First-principles data

crystal	space group	case	theory	result
RuSi2	Fm-3m	-	RPBE	density of states within about 0.2 eV of the Fermi level 0.789 states/eV per atom; mean Fermi velocity 5.362 10⁵ m/s
SiTi	Cmmm	-0.8% uniaxial strain along [001]	TPSS	density of states within about 0.2 eV of the Fermi level 0.559 states/eV per atom